At the r2SCAN level, Zr37N38 (#148) shows an energy of formation of -1.9 eV per atom.
At the r2SCAN level, La3Th2Ti2N8 (I4mm) shows an energy of formation of -1.8 eV per atom.
According to r2SCAN+U+rVV10, V2O5 (vanadia) (#12) has an energy of formation of -2.2 eV per atom. In the lab, V2O5 (Pmmn) shows a formation enthalpy of -373 kcal/mol, or -2.31 eV/atom (298 K).
According to r2SCAN, Y2IrGe (#11) has an energy of formation of -0.9 eV per atom.
At the r2SCAN+rVV10 level, La4Ir2Te (#166) shows an energy of formation of -1.0 eV per atom.
According to r2SCAN+rVV10, InSiS3 (#148) has an energy of formation of -0.7 eV per atom.
At the r2SCAN+rVV10 level, Zr2Si2Te3S4 (#2) shows an energy of formation of -1.0 eV per atom.
At the HSE06 level, Cu3AsS4 (I-42m) shows an energy of formation of -0.3 eV per atom. Measurements on Cu3AsS4 (phase not stated) find a formation enthalpy of -172.2 kJ/mol, or -0.2231 eV/atom (298 K, EMF).
At the r2SCAN level, LaNb3O9 (#176) shows an energy of formation of -2.9 eV per atom.
According to r2SCAN, Ba4Mo3O12(SeO3) (#1) has an energy of formation of -2.6 eV per atom.
According to r2SCAN, Y7NbSn16 (#2) has an energy of formation of -0.5 eV per atom.
According to r2SCAN, HfTaNbC3 (C2/c) has an energy of formation of -0.8 eV per atom.